Calculated properties

cristobalite-like GeSe2 (I-42d, #122), substitutional arsenic on the selenium site by HSE06 => d_NN(As–Ge) at q = +1 2.49 Å, As off-site displacement, q = +1 0.74 Å, d_NN(As–Ge) at q = 0 2.43 Å, As off-site displacement, q = 0 0.24 Å, d_NN(As–Ge) at q = -1 2.34 Å, As off-site displacement, q = -1 0.20 Å
amorphous In-Ga-Zn oxide (In:Ga:Zn = 2:3:1), In atom (neighbours O at 2.08, 2.09, 2.11, 2.16 and 2.17 Å; nearest metal Ga at 3.10 Å; 4.34 Å from the defect) at an O vacancy (charge +1; the missing O was bonded to 2 In and 1 Ga; nearest metals Ga at 1.8 Å, In at 2.5 Å, In at 2.5 Å, Zn at 2.9 Å and Ga at 3.0 Å) by HSE06 on r2SCAN geometries (remark: not checked against measurements; a learned potential made the glass; it may ionize in a larger cell; this method's Ga and In couplings were 30 to 70% too small in two measured radicals; the isotropic part lacks core polarization; this form is never the stable one in HSE06) => isotropic hyperfine constant A_iso of ¹¹⁵In 118 MHz, principal hyperfine parameter A_ii of ¹¹⁵In (smallest in magnitude) 116 MHz, intermediate-magnitude principal value of the ¹¹⁵In hyperfine tensor 117 MHz, ¹¹⁵In hyperfine coupling tensor principal component (largest in magnitude) 122 MHz
clean (0001) facet of Ru, reaction HfCp(NMe2)3 → Hf(C5H5)(NMe2)2* + NMe2* (HfCp(NMe2)3 = (cyclopentadienyl)tris(dimethylamido)hafnium) at a full inhibitor layer of C6H6 (bound by C6H6 → C6H6*; 2.5 per nm²), 1.57 nm² of surface per supercell by r2SCAN+rVV10 (remark: not checked against measurements; includes a rearrangement of the surface; the inhibitors move aside, over an unknown barrier) => apparent barrier (transition state vs. separated reactants) 1.91 eV, E_TS − E_IS, with the adsorbed state as initial state (IS) 2.74 eV, shift of the transition-state energy by the inhibitor, inhibited less uninhibited surface, each at its best site 4.40 eV
gas-phase reaction Rh(acac)(cod) → Rh(cyclo[CH2CH2CHCHCH2CHCHCH])(acac) + H, acac: acetylacetonate, cod: 1,5-cyclooctadiene by PBE0-D3(BJ) (remark: not checked against measurements) => ΔH_r(T = 298 K) 357.1 kJ mol⁻¹, entropy change of the reaction at 298 K and 1 bar 131 J/(mol K)
amorphous InGaZnO4 with a low mass density of 5.53 g cm⁻³, O atom (bonded to 1 Ga and 3 Zn; 3.91 Å from the defect) at interstitial H (charge +1; as a hydroxyl; nearest metals Ga at 2.3 Å, Zn at 2.6 Å, Zn at 2.9 Å, Zn at 3.6 Å and Zn at 3.6 Å) by r²SCAN (remark: not checked against measurements; a learned potential made the glass; includes a lasting rearrangement of the glass; without the cell's charged background, about 0.2 eV higher per unit of positive charge; with the core hole its sign may differ) => O 1s BE shift (initial state only) vs. mean O BE of the defect-free film 0.43 eV, initial-state O 1s core-level binding energy shift relative to the same atom in the defect-free structure -0.06 eV
bare RuAl(110), F atom (bonded to Al and Ru of the surface) of reacted MoF6 (split into F5Mo (on Al and Ru) and F (on Al and Ru)), coverage 1.00 per nm² by r2SCAN on r2SCAN+rVV10 geometries (remark: other products may be lower) => Bader atomic charge q(F) in the electronic ground state -0.83 e, Bader charge on core-ionised F, counting the hole's positive charge -0.11 e, change in adsorbate Bader electron population from the ground state to the core-hole state (overestimates electron transfer) 0.33
Mo(110) with 0.9 F/nm² on the terrace, etch step *MoOF3 + *F → MoOF4(g) (the Mo is an adatom, and takes F from the terrace), periodic surface cell, 1.12 nm² in area by r2SCAN+rVV10 (remark: other bonds change too) => zero-point-energy contribution to the activation barrier 0.01 eV, ΔZPE of reaction with the products at infinite separation 0.03 eV
clean silicon (100) surface with p(2×2) ordering of buckled dimers, reaction SiH3Cl → SiH3* + Cl*, 1.18 nm² of surface per supercell by r2SCAN+rVV10 => length of the new Si-Si bond in the product 2.34 Å, final-state (FS) bond length of the new Cl–Si bond 2.08 Å